Calculations on Ti2S3Se [P3m1] (on the lattice of Mo2S3Se) with PBE+D3(BJ) yield a mean distance to the nearest neighbour of 2.411 Å and a mean distance from the Ti site to its 6 nearest neighbours of 2.427 Å. Calculations on the Fe-Co-Pt compound Fe2CoPt2 [#107] with r²SCAN yield a magnetic moment of 1.81 μB per atom.